Simulation summary

Within ωB97M-V//r2SCAN+rVV10, H2O on α-cristobalite SiO2(101) with 4.9 OCH3/nm² (not dissociated, surface concentration 0.61E14 cm-2) (remark: not checked against measurements; at best metastable, as a reacted form is lower in r2SCAN+rVV10) is found to have an adsorption energy (negative if bound) of -0.44 eV. the Ni/Si-terminated NiSi(111) slab with Al substituted for one of its top-layer Si atoms (unit cell with b < a < c) was studied in BEEF-vdW on rescaled rev-vdW-DF2 geometries (remark: the same calculation in rev-vdW-DF2 missed its lab check on pure metals), where its substitution energy (Al taken from solid Al, Si returned to solid Si) equals -0.13 eV and its segregation energy (from the like site 4.9 Å deep, negative if this site is favored) equals 0.00 eV. An As atom (bonded to 2 Ga at 2.40 to 2.50 Å and 2 In at 2.64 to 2.72 Å; 3.2 Å from the defect's centre; 4.0 Å into the In0.5Ga0.5As from the interface) at O on As's site with added H (charge +2; 3.0 Å into the In0.5Ga0.5As from the interface) in a stack of As-terminated In0.5Ga0.5As(001)/Al2O3 heterostructure was studied in r2SCAN ΔSCF on HSE06 geometries (remark: atoms' shifts narrowly missed their lab check; one small model of the interface; the alloy is an ordered stand-in), where its core-level As 3d binding-energy shift (relative to the same atom without the defect) equals 0.54 eV. Within r2SCAN with HSE06 band edges, a Pd-on-Si substitution in β-Si3N4 (remark: less sure for a partly filled d or f shell; the host's gap may be too narrow) is found to have a transition level above valence band (+1/0) of 0.76 eV, a transition level below conduction band (+1/0) of 5.00 eV, a transition level above valence band (0/-1) of 1.77 eV, a transition level below conduction band (0/-1) of 4.00 eV, a transition level above valence band (-1/-2) of 2.99 eV and a transition level below conduction band (-1/-2) of 2.78 eV. Within r2SCAN, the Al termination of CsCl-type NiAl(100) with atomic H adsorbed at a coverage of one atom per cell (slab cell with in-plane area A = 131 Å^2) (remark: not checked against measurements) is found to have a fraction of reflected electrons that keep their in-plane wavevector of 0.96 and a fraction of electrons reflected into another band of 0.00. Within LAK on r2SCAN geometries, an O atom (bonded to 1 In and 3 Zn; 3.25 Å from the defect) at an O vacancy (charge +2; the missing O was bonded to 1 In and 3 Zn; nearest metals Zn at 2.0 Å, In at 2.2 Å, Zn at 2.4 Å, Zn at 2.7 Å and Zn at 3.3 Å) in InGaZnO4 with an amorphous structure (remark: such values missed their lab check; a learned potential made the glass; includes a lasting rearrangement of the glass; the sign means little, as η is near 1) is found to have a quadrupole coupling C_Q of ¹⁷O of -2.05 MHz. HfSiSe in P4/nmm, no. 129 (at the r2SCAN equilibrium geometry) was studied in r2SCAN+SOC, where its ballistic conductance per area (across the (001) plane) equals 0.0728 ×10¹⁵ S/m², its ballistic conductance per area (across the (100) plane) equals 0.289 ×10¹⁵ S/m², its ballistic conductance per area (across the (110) plane) equals 0.267 ×10¹⁵ S/m², its ballistic conductance per area (across the (101) plane) equals 0.274 ×10¹⁵ S/m² and its ballistic conductance per area (across the (111) plane) equals 0.259 ×10¹⁵ S/m². A C atom (in C2H5; bonded to 3 H and C) of reacted ZnEt2 (split into C2H5Zn (on Ge) and C2H5 (on Si)) on H-terminated Si0.5Ge0.5(100)-(2×1) (one H per dimer atom) (coverage = 0.82/nm2) was studied in PBEsol ΔSCF on r2SCAN+rVV10 geometries (remark: its lab check passed, but had no case like this; one random arrangement of the alloy; other products may be lower), where its core-level C 1s binding energy (from the vacuum level of the adsorbate-free surface, calibrated to one measured line) equals 289.69 eV. An O atom (neighbours Zn at 1.93 Å (which has 3 O), In at 2.07 Å (4 O), In at 2.10 Å (6 O); 2.83 Å from the defect) at an O vacancy holding one H (charge -1; as H on metal; the missing O was bonded to 3 In and 1 Zn; nearest metals In at 1.9 Å, Zn at 2.3 Å, In at 2.3 Å, In at 2.5 Å and In at 3.7 Å) in amorphous In-Ga-Zn oxide (In:Ga:Zn = 5:1:3) was studied in r2SCAN ΔSCF (remark: not checked against measurements; a learned potential made the glass; it may ionize in a larger cell; metals trap two of the electrons, and in HSE06 such forms are almost never as stable as charge +1; without the cell's charged background, about 0.2 eV higher per unit of positive charge), where its core-level O 1s binding-energy shift (relative to its element's mean in the defect-free film) equals -0.76 eV. A surface Co atom (bonded to H and 7 Si; 0.5 Å below the adsorbate-free surface's top heavy atom) beside reacted SiH4 (split into SiH3 (on Co) and H (on Co and Si)) on bare CoSi2(111), ending in a Si-Co-Si trilayer (coverage 0.91 per nm²) was studied in RPBE ΔSCF on r2SCAN+rVV10 geometries (remark: its lab check passed, but had no case like this; its calibration, in a metal, may not carry over; other products may be lower), where its core-level Co 2p3/2 binding energy (from the Fermi level, calibrated to one measured line) equals 778.49 eV. Within a collision-limit estimate on PBE0-D3(BJ) with Lindemann falloff, the gas-phase reaction W((CH3)3CN)2(N(CH3)2)2 → W(CH3C(CH3)N)((CH3)3CN)(N(CH3)2)2 + CH3 (remark: not checked against measurements) is found to have a log10 of an upper bound on the rate constant in s⁻¹ (300 °C, in 100 Pa of N2) of -5.5. Within RPBE-D3//r2SCAN+rVV10, ZrCl4 adsorbed at the fluorinated (-111) face of monoclinic HfO2, 18.3 F per square nanometre (not dissociated, surface concentration 0.76E14 cm-2) (remark: not checked against measurements; partly dissociated, with a bond stretched by over 18%; the surface is metastable, as it has a lower form) is found to have an adsorption energy (negative if bound) of -0.09 eV. Within r2SCAN-D4/SMD//B3LYP-D4, the aqueous cleavage of the Si-Br bond of SiH2(SiH3)-Br (a cluster model of silicon after a halogen's etch) by OH⁻ (3 further explicit waters, etchant at 1 mol/L, direct path with no adduct) (remark: this method missed its lab check; the change with temperature is unreliable; rough, as its top isn't a saddle) is found to have a log10 of the Eyring rate per bond in s⁻¹ (80 °C, 1 mol/L of etchant) of 7.0. B at a substitutional site next to a Fe interstitial defect in diamond cubic Si in Fd-3m, no. 227 (charge 0, spin 3/2, about C3v symmetry, nucleus: Si with 4 Si at 2.35 to 2.36 Å, 4.54 Å from the atom with the most spin, mean of 3 alike) was studied in DD-PBE0 on HSE06 geometries (remark: the isotropic part lacks core polarization), where its isotropic ²⁹Si hyperfine coupling a equals -2.79 MHz and its axial ²⁹Si hyperfine coupling b (A∥ = a + 2b) equals -0.36 MHz. the gas-phase ion-pair formation e⁻ + Mo(NtBu)(NMe2)2 → Mo(NtBu)(NMe2)⁺ + NMe2⁻ + e⁻ was studied in PBE0-D3(BJ)//ωB97X-D3(BJ) (remark: not checked against measurements; a ground state's spin is unsure), where its thermochemical threshold energy at 0 K equals 8.68 eV. A Cu-on-Si substitution in sinoite (Si2N2O) (charge -1, spin 1, about C1 symmetry, nucleus: N with 2 Si at 1.67 Å and 1 Cu at 1.87 Å, 1.87 Å from the atom with the most spin) was studied in PBEsol on HSE06 geometries, where its isotropic ¹⁴N hyperfine coupling a equals 4.82 MHz, its axial ¹⁴N hyperfine coupling b (A∥ = a + 2b) equals 4.65 MHz, its quadrupole coupling eQVzz/h of ¹⁴N equals -1.47 MHz and its net spin on the atom (in its Voronoi cell) equals 0.197 electrons. Within r2SCAN-D4/SMD//B3LYP-D4, aqueous-phase scission of the gallium–phosphorus bond in GaCl2(H2O)-PH2 (a molecular model for GaP) by HBr (3 additional explicit water molecules, 1 M preassociated etchant, incoming ligand binds to the metal first) (remark: this method missed its lab check; the metal has fewer neighbors than in many solids, so may react far more easily than its film; the metal may hold too few waters; ωB97M-V's barriers on metals are below measured ones) is found to have a Gibbs energy barrier at 25 °C (largest rise from the reactants or any minimum reached first) of 26.2 kJ/mol and a log10 of the Eyring rate per bond in s⁻¹ (25 °C, 1 mol/L of preassociated etchant) of 8.2. Within PBEsol (partly with r2SCAN force constants) + T-matrix and Boltzmann transport, Y on Mg's site in MgO in Fm-3m (charge +1, no free-carrier scattering, 1e20 defects/cm³) (remark: the same calculation in r2SCAN missed its lab check on dopants that give free carriers) is found to have a lattice thermal conductivity at 300 K (with only the defect's mass change) of 44.9 W/(m K). Within r2SCAN, an O atom (bonded to 4 In; 3.73 Å from the defect) at interstitial H (charge -1; as H on metal; nearest metals In at 1.8 Å, In at 2.0 Å, Ga at 2.8 Å, In at 3.0 Å and Ga at 3.7 Å) in amorphous ternary oxide containing indium and gallium in a mole ratio of 3 to 1 (remark: such values missed their lab check; a learned potential made the glass; usually not the lowest form at this charge) is found to have a quadrupole coupling C_Q of ¹⁷O of -1.58 MHz and a field-gradient asymmetry η of 0.51. A S-on-O substitution in c-In2O3 (spin state with total moment 1 μB for defect charge +1 and 0 μB for defect charge 0) was studied in r2SCAN (remark: one charge is never the lowest (negative U); from an extrapolated curve; such barriers missed their lab check, and real ones can be far lower), where its Marcus capture barrier (electron capture at charge +1) equals 0.05 eV. the acid hydrolysis of the Si-O bond in the silicon oxynitride cluster model Si(NH2)(OH)2-OSiH3 by aqueous H3O⁺ (microsolvated by 3 extra waters, 1 mol/L etchant, associative route) was studied in DLPNO-CCSD(T)/CBS//B3LYP-D4 plus ωB97M-V/SMD solvation (remark: this method missed its lab check; in ωB97M-V/SMD it lies below a neighboring minimum, so is no barrier from that side), where its Gibbs energy of the second transition state relative to the separated reactants (H transfer, 25 °C) equals 5.3 kJ/mol. an isolated pair of neutral Kr and Pt atoms (lowest electronic state found, relative to the separate atoms) was studied in scalar-relativistic r2SCAN (remark: not checked against measurements; lacks spin-orbit coupling, which matters here), where its interaction energy (1.8 Å apart) equals 4.718 eV, its interaction energy (2 Å apart) equals 1.229 eV, its interaction energy (2.2 Å apart) equals 0.155 eV, its interaction energy (2.4 Å apart) equals 0.009 eV and its interaction energy (2.6 Å apart) equals 0.033 eV. Within harmonic transition-state theory on r2SCAN+rVV10//rev-vdW-DF2, Al–F bond cleavage in adsorbed Al(N(CH3)2)F to give adsorbed Al(N(CH3)2) and F on Al/Ir-terminated IrAl(110) (remark: the same calculation in rev-vdW-DF2 missed its lab check on barriers) is found to have a log10 of the forward rate constant in s⁻¹ (200 °C) of -1.0, a log10 of the forward rate constant in s⁻¹ (300 °C) of 1.6, a log10 of the forward rate constant in s⁻¹ (400 °C) of 3.5 and a log10 of the backward rate constant in s⁻¹ (300 °C, per site at unit coverages) of 11.3. AlN in the flat-layer P6_3/mmc-type hexagonal structure (planarity imposed), cation sites 6.25% occupied by Ge and 2.08% vacant for charge neutrality (zero stress, one Al44Ge3N48 special quasirandom structure (SQS)) was studied in PBEsol (remark: not checked against measurements), where its lattice constant a equals 3.301 Å and its lattice constant c equals 4.169 Å.